Calculated properties

## underdense amorphous InGaZnO4 of density 5.53 g/cm³, O atom (bonded to 1 Ga and 2 Zn at 1.80 to 1.98 Å), pristine, quenched model 7
HSE06 on r²SCAN geometries results
remark: such values missed their lab check; a learned potential made the glass
¹⁷O QCC (C_Q): 4.24 MHz

## α-cristobalite SiO2(101) with 4.9 single silanols per nm², reaction O-H* + GaMe3 → O-GaMe2* + CH4 (first ligand exchange), 1.63 nm² cell
transition-state theory on HSE06-D3(BJ)//r²SCAN+rVV10 results
remark: r2SCAN+rVV10 missed its lab check on barriers
lg(r/s⁻¹) per free surface site, gas → TS, 1 Torr, 100 °C: 1.4
lg(r/s⁻¹) per free surface site, gas → TS, 1 Torr, 200 °C: 1.2
lg(r/s⁻¹) per free surface site, gas → TS, 1 Torr, 300 °C: 1.1
lg(r/s⁻¹) per free surface site, gas → TS, 1 Torr, 400 °C: 1.1
log10 k (s⁻¹) for barrier crossing from the adsorbed state, 100 °C: 3.8
log10 k (s⁻¹) for barrier crossing from the adsorbed state, 200 °C: 5.8